Calculated properties

Compound  Symmetry  System  Theory  Remark  Energy of substitution [eV]
V3Ga2N  P4132  Cl substituting for N, 1 in 4  r2SCAN+SOC  -  3.24
hexagonal K3N  P6_3/mcm  S substituting for N, 1 in 6  r²SCAN  -  -4.93
tetragonal ordered K0.5Na0.5MgBi  P4mm  Ge substituting for Bi (site 1 of 2), 1 in 8  BLYP  doubtful: it includes the strain energy of another functional's geometry  1.06
SnB4O7  Pmn21  Ga substituting for B (site 1 of 2), 1 in 16  MS-B86bl  doubtful: it includes the strain energy of another functional's geometry  2.47